Computed values

Crystal, Case, Method, Remark, Result
clean Si(001)-(2×1) with rebonded SB steps, "reaction AsH2C(CH3)3(g) → AsHC(CH3)3* + H* (dissociative adsorption) at two neighbouring rebonded atoms at a step's foot (bare Si and bare Si), 4.73 nm² supercell", rev-vdW-DF2//r²SCAN+rVV10, "r2SCAN+rVV10 missed its lab check on barriers; other bonds change too; the steps were kept buckled, though a level form with spins is lower in some methods", ΔE‡ (from the adsorbed state) 0.21 eV
(101) surface of α-cristobalite SiO2 with a single-silanol density of 4.9 nm⁻², "etch step (*O)3Ge(OH) + HF(g) → (*O)3GeF + H2O(g) (HF replacing OH; Ge in place of the reacting Si atom), cell area 1.63 nm²", HSE06-D3(BJ)//r²SCAN+rVV10 with a CCSD(T) cluster correction, r2SCAN+rVV10 missed its lab check on barriers, barrier height ΔE‡ above the adsorbed pre-reaction complex 1.13 eV; transition-state energy minus the sum of the isolated reactant energies 0.56 eV; reverse barrier height measured from the adsorbed product state 1.32 eV